Task: estimate the r²SCAN result for Au6Zn12Sn [R-3m].
Answer: ħω_p (intraband, unscreened) 5.37 eV, lowest of the three principal unscreened plasma energies 5.09 eV, lowest plasmon frequency 10.57 eV, Q_LSP (−ε′/ε″) at 633 nm 1.0, percentage of solar radiation absorbed by an opaque slab 20 % and visible light transmittance of a 10 nm film 16 %